{"compound": "hydroxylated monoclinic HfO2(-111), with 2.3 terminal OH and 2.3 bridging OH per nm²", "system": "band of the skeletal bend at Hf bonded to seven O (mixed with the Mo-C stretch of C bonded to Mo and O; one mode per cell) at the reacting site after the step Mo(CO)6 → Mo(CO)5* + CO, 1.3 nm² cell", "method": "rev-vdW-DF2", "remark": "not checked against measurements; the product may have lower forms", "absolute IR intensity A per cell (E-field perpendicular to the surface) [km/mol]": 3.5}
{"compound": "(10-10) surface of AlN with one NH₂ group bonded to each outermost aluminum and one hydrogen atom to each outermost nitrogen", "system": "band of the Al-N stretch of NH2 bonded to Al and Hf (one mode per cell) at the reacting site after the step N-H* + HfCl4 → N-HfCl3* + HCl, cell area 0.9 nm²", "method": "r²SCAN+rVV10", "remark": "not checked against measurements; noisy force constants; the product may have lower forms; less sure, as it couples to atoms that were held", "absolute IR intensity A per cell (E-field perpendicular to the surface) [km/mol]": 22}